Calculated properties

Crystal, Space group, System, Functional, Remark, Result
CdPb2SnS4, "C2/m, No. 12", -, DFT-r2SCAN, -, hole effective mass (harmonic mean over directions) 0.305 m₀; Voigt–Reuss–Hill shear modulus 26.34 GPa; modulus of elasticity (Hill average) 68.96 GPa; ν_H 0.309; polycrystalline P-wave velocity 3.815 km s⁻¹
CS14, R-3m, +1.5% biaxial strain in the (0001) plane, DFT-r2SCAN, -, effective mass of electrons 0.71 m₀
KSc2Cl6, "P-31m, No. 162", in the unit cell of KSc2Br6, optPBE-vdW, -, computed VBM–CBM gap 0.0 eV
Cd6ZnS2Se5, "R3m, No. 160", biaxially strained by -3.6% in the (0001) plane, DFT-HSE06, -, computed VBM–CBM gap 1.5 eV
antiperovskite Sr3SnO, "Pm-3m, No. 221", biaxially strained by -1% in the (001) plane, DFT-r2SCAN, -, spectral reflectance at 589 nm 33.52 %; refractive index at 589 nm 3.209; k at 589 nm 1.262; refractive index at 193 nm 1.039; k at 193 nm 1.418
C2H2N6O4, "P21/c, No. 14", -, rVV10, doubtful, effective mass of electrons 7.75 m₀
A15 Nb3Al, Pm-3n, "-1.5% uniaxial strain along [001], other dimensions held", PET-MAD-S 1.6 (machine-learned potential), -, strain energy E_s 2.449 meV/atom; uniaxial stress (tension positive) -3.039 GPa
PbSnTe2, "P1, No. 1", -, PET-OMat-S (machine-learned potential), doubtful: it includes the strain energy of another functional's geometry, E_form -0.3 eV atom⁻¹
Mg2Hg3Se4Te, Imm2, -, DFT-r2SCAN, -, E_form -0.7 eV atom⁻¹
V4CuNi3, Fmm2, -, DFT (LDA), -, computed VBM–CBM gap 0.0 eV
Mn2GeIn, "P4/mmm, No. 123", -, DFT (LDA), -, E_form 0.1 eV atom⁻¹
MnFe5CoGe, "Cm, No. 8", -, DFT-PBEsol, -, total magnetic moment per atom 1.7 Bohr magnetons per atom